Calculated properties

cubic PtPdSi (platinum palladium silicide) (space group F-43m, no. 216), on the lattice of PtNiSi
functional: DFT-r2SCAN
lowest Γ-point phonon frequency excluding acoustic modes (imaginary reported as negative): 223.9 1/cm

La2YNbO7 (space group Ama2)
functional: DFT-PBE
remark: doubtful: it includes the strain energy of another functional's geometry
formation energy from the elements: -3.26 eV/atom

K2NiF4-type distrontium stannate (space group I4/mmm, no. 139), -0.75% biaxial strain in the (001) plane
functional: DFT-PBE
lattice strain perpendicular to the (001) planes: 0.491 %

tetragonal Sr2NiOsO6 (strontium nickel osmium oxide) (space group P4/mmm, no. 123)
functional: PET-OMat-S (machine-learned potential)
B_0: 124 GPa

4H-carborundum (space group P63mc, no. 186), -2.4% biaxial strain in the (0001) plane
functional: DFT-PBEsol
conduction-band effective mass: 0.34 m_0
experiment: unstrained SiC (4H, P63mc): electron mass = 0.36 m_e (conductivity)

Si2GeO6 (space group C222), +2.4% uniaxial strain along [100]
functional: LAK
calculated band gap: 5.18 eV

tetragonal zirconium(II) hydride
functional: PET-OMat-S (machine-learned potential)
formation energy from the elements: -0.60 eV/atom
experiment: formation enthalpy = -40.4 kcal/mol (single crystal, 298.15 K)

cubic In-Ni-Sn compound In2NiSn (space group Fm-3m, no. 225)
functional: DFT-r2SCAN
mean atomic volume: 21.3 Å3/atom